Computed values

The reaction O-H* + Si3H8 → O-SiH2(SiH3)* + SiH4 on amorphous SiO₂ with 4.1×10¹⁴ OH/cm² (1.45 nm² cell, gas at 10 Pa) was studied in transition-state theory on HSE06-D3(BJ)//r²SCAN+rVV10 (remark: r2SCAN+rVV10 missed its lab check on sticking probabilities; one patch of a glass that a learned potential made; the slab has a lower form; with estimated vibrations), where its log10 of the net rate per site in s⁻¹, ignoring competing reactions (150 °C) equals -14.1, its log10 of the net rate per site in s⁻¹, ignoring competing reactions (250 °C) equals -11.6, its log10 of the net rate per site in s⁻¹, ignoring competing reactions (350 °C) equals -10.0 and its log10 of the net rate per site in s⁻¹, ignoring competing reactions (450 °C) equals -8.7.

Within transition-state theory on r²SCAN+rVV10, the reaction Hf(OtBu)4 → Hf(OtBu)3* + OtBu* (Hf(OtBu)4 = tetrakis(tert-butoxo)hafnium) at a full inhibitor layer of acetic acid (bound by AcOH → C2H3O2* + ½ H2; 7.6 per nm²), less one molecule per cell, on bare Ru(0001) slab (1.57 nm² cell, gas at 10 Pa) (remark: not checked against measurements; from a constrained structure, not a true saddle; the final products' energy is unknown; with estimated vibrations) is found to have a log10 of the net rate per site in s⁻¹, ignoring competing reactions (150 °C) of -35.8, a log10 of the net rate per site in s⁻¹, ignoring competing reactions (250 °C) of -30.0 and a log10 of the net rate per site in s⁻¹, ignoring competing reactions (350 °C) of -26.0.

Within transition-state theory on r²SCAN+rVV10, the reaction [C2H3O2]* + Mo(NtBu)2(NMe2)2 → NMe2* + [C2H3O2]Mo(NtBu)2(NMe2) (Mo(NtBu)2(NMe2)2 = bis(tert-butylimido)bis(dimethylamido)molybdenum) at a full inhibitor layer of acetic acid (bound by AcOH + NH2* → C2H3O2* + NH3; 4.3 per nm²) on a-Si₃N₄ slab terminated by NH₂ (4.3 nm⁻²) and NH (4.3 nm⁻²) (1.16 nm² cell, gas at 10 Pa) (remark: not checked against measurements; an unconfirmed saddle; crowded by its periodic images; its edge-sharing tetrahedra may be unusually reactive; one patch of a glass that a learned potential made; other bonds change too; the slab has a lower form; with estimated vibrations) is found to have a log10 of the net rate per site in s⁻¹, ignoring competing reactions (150 °C) of -22.1, a log10 of the net rate per site in s⁻¹, ignoring competing reactions (250 °C) of -18.9 and a log10 of the net rate per site in s⁻¹, ignoring competing reactions (350 °C) of -16.7.